TiV5 (space group Cmmm), (100) surface, 6.4 Å film by r2SCAN meta-GGA → theoretical VBM–CBM gap 0.0 eV
AsCuZn (space group P6_3mc, hexagonal), (11-20) surface plane, d_slab = 8.2 Å by r2SCAN meta-GGA → surface energy 0.8 J m-2